1. BaHg2PAs [P4mm], on the lattice of BaSn2PAs: r²SCAN mean distance to the nearest neighbour 2.847 Å, mean distance from the Hg site to its 4 nearest neighbours 2.844 Å
2. GeBi$_{2}$Te$_{4}$, two-dimensional structure: GGA-PBEsol mean distance to the nearest neighbour 3.006 Å, height between the outermost atoms 10.94 Å, lattice constant a 4.294 Å, mean distance from the Ge site to its 6 nearest neighbours 2.972 Å
3. TiNbAl$_{6}$ [Cmmm], uniaxially strained by -1.5% along [100], zero transverse strain: GGA-PBE mean distance to the nearest neighbour 2.679 Å, shortest distance from Nb to its first shell of neighbours 2.679 Å, longest distance from Nb to its first shell of neighbours 2.887 Å
4. RuNbN$_{2}$ [I4$_{1}$/amd], constrained to the TiNbN$_{2}$ lattice: GGA-PBEsol mean distance to the nearest neighbour 2.125 Å, mean distance from the Ru site to its 6 nearest neighbours 2.139 Å
5. Y2Ga2AlN5 [R-3m], on the lattice of Sc2Ga2AlN5: GGA-PBEsol mean distance to the nearest neighbour 2.110 Å, mean distance from the Y site to its 6 nearest neighbours 2.257 Å
6. Y$_{3}$ReB$_{7}$ [Cmcm], (001)-plane biaxial strain: -2.4%, cell clamped out of plane: GGA-PBEsol mean distance to the nearest neighbour 2.050 Å, shortest distance from B to its first shell of neighbours 1.765 Å, longest distance from B to its first shell of neighbours 1.938 Å
7. Ru$_{3}$Ni [P$\bar{6}$m2], (0001)-plane biaxial strain: +3%, cell clamped out of plane: GGA-PBE mean distance to the nearest neighbour 2.635 Å, shortest distance from Ni to its first shell of neighbours 2.631 Å, longest distance from Ni to its first shell of neighbours 2.778 Å
8. Y$_{2}$TaNbO$_{8}$ [C2], uniaxially strained by +3% along [010], zero transverse strain: r²SCAN mean distance to the nearest neighbour 1.960 Å, shortest distance from Ta to its first shell of neighbours 1.872 Å, longest distance from Ta to its first shell of neighbours 1.939 Å